{"formula": "H diffusion along the coincidence interface of Ir(111) with β-Si3N4(0001)", "case": "matched at 25:3 surface cells, rotated by 30°, Si3N4 strained by 3.2% and 3.2%", "xc": "RPBE", "remark": "the same calculation in r2SCAN missed its lab check; an idealized interface", "energy of the substitutional H above the most stable state of H there [eV]": 1.06}